Calculated properties

According to r2SCAN, Y on Hf's site next to a vacancy of O in monoclinic HfO2 (P21/c) (charge +1, on the O site with 3 Hf at 2.04 to 2.14 Å) (remark: such values missed their lab check, which had only other elements; the frozen core may make Hf's shifts 10 to 20% too large) has a Hf 4f initial-state CLS (binding-energy scale, perfect-crystal reference) of one atom at a distance of 2.8 Å from the defect centre of 0.20 eV, a Hf 4f initial-state CLS (binding-energy scale, perfect-crystal reference) of one atom at a distance of 3.2 Å from the defect centre of 0.40 eV, a Hf 4f initial-state CLS (binding-energy scale, perfect-crystal reference) of one atom at a distance of 4.4 Å from the defect centre of 0.07 eV and a Hf 4f initial-state CLS (binding-energy scale, perfect-crystal reference) of one atom at a distance of 5.2 Å from the defect centre of 0.44 eV.